compound; space group; system; expt.; functional; remark; result
BaSn₃Te₄; Cmmm; -; -; PBEsol; without LO-TO splitting; highest zone-center phonon frequency 123 cm⁻¹
RbSbSr; P4/nmm; -; -; PBEsol; -; "elastic constant C33 27.65 GPa; elastic constant C44 4.32 GPa; Poisson's ratio (Hill average) 0.308; longitudinal speed of sound in a polycrystal 2.645 km/s; transverse speed of sound in a polycrystal 1.393 km/s; elastic Debye temperature 131.0 K"
SrSnO3; Imma; +2.25% shear strain between [001] and [100]; -; rigid-ion Morse (force field); doubtful; "energy relative to the unstrained cell 0.888 meV/atom; shear stress 1.285 GPa"
CuSb₂Zn; Amm2; -; -; r2SCAN; -; "electron-phonon coupling constant λ 0.519; electrons' mean free path at 300 K 7.845 nm"
AgCu; P4/mmm; -; -; PBEsol; -; bulk modulus 139 GPa
Br₆INa; R3̄; -; -; r2SCAN; -; "elastic constant C33 23.73 GPa; elastic constant C44 6.12 GPa; Poisson's ratio (Hill average) 0.292; longitudinal speed of sound in a polycrystal 2.281 km/s; transverse speed of sound in a polycrystal 1.236 km/s; elastic Debye temperature 127.7 K"
Ca₂CdIn; P4/mmm; -; -; LAK; doubtful: it includes the strain energy of another functional's geometry; formation energy -0.4 eV per atom
SrTiIrGa; F-43m; -; -; SevenNet-l3i5 (machine-learned potential); -; formation energy -0.1 eV per atom
As₃Li; C2/m; -; -; r2SCAN; -; volume 20 Å³ per atom
Co₆Ge₂Si; P6̄2m; -; -; HSE06; "doubtful: the run may have ended in a false, metastable or unconverged electronic or spin state; without LO-TO splitting"; highest zone-center phonon frequency 576 cm⁻¹
KNbO3; Amm2; +1.12% shear strain between [001] and [100]; -; r2SCAN+D3(BJ)-ATM; -; "energy relative to the unstrained cell 0.346 meV/atom; shear stress 0.902 GPa"
AgAuC₂Ir₂Lu₄; I4/mmm; [100], [001] shear strain component = +3.38%; -; r2SCAN; -; "density of states within about 0.2 eV of the Fermi level 0.245 states/eV per atom; energy relative to the unstrained cell 3.044 meV/atom; shear stress 1.595 GPa"
As2Al2N3P; Pmm2; -; -; r2SCAN+rVV10; -; density of states within about 0.2 eV of the Fermi level 0.038 states/eV per atom
NaTlO2; R3m; -; -; r2SCAN; -; formation energy -1.2 eV per atom
CoCuRuTi₃; P4mm; -; -; HSE12; -; density of states within about 0.4 eV of the Fermi level 0.487 states/eV per atom
Rh₂TaV₅; P4̄m2; -; -; rVV10; -; volume 15 Å³ per atom
AlGa₃N₄; P4̄3m; -; -; MS-B86bl; -; volume 11 Å³ per atom
Cd3Mg2SeTe4; I-4m2; at 2 GPa; -; r2SCAN; without LO-TO splitting; highest zone-center phonon frequency 282 cm⁻¹
VPt3; Pm-3m; -3% uniaxial strain along [001]; unstrained VPt3 (Cu3Au type, Pm-3m): saturation moment per atom = 0.0253 μB (atomically ordered); r2SCAN; -; net magnetic moment 0.3 μB per atom
tungsten diphosphide; Immm; -; -; MS0; -; density of states within about 0.2 eV of the Fermi level 0.427 states/eV per atom
cubic double perovskite strontium aluminum tantalate; -; -; -; PET-OMat-S (machine-learned potential); -; lowest optical phonon at the zone centre (negative if imaginary) 29.62 cm⁻¹
LaMg₃Sc₂; P4/mmm; -; -; LDA; -; calculated band gap 0.0 eV
FO₃SSb; P2₁/m; -; -; HSE06; -; calculated band gap 5.0 eV
Ga₂SeTe₂; R3̄m; -; -; r2SCAN+rVV10; doubtful: it relaxed to a cell whose proportions differ from the given one's by over 8%; "density of states within about 0.2 eV of the Fermi level 0.394 states/eV per atom; shear modulus (Hill average) 11.84 GPa; Young's modulus (Hill average) 31.83 GPa; elastic constant C11 69.24 GPa; elastic constant C12 44.11 GPa; elastic constant C13 21.34 GPa"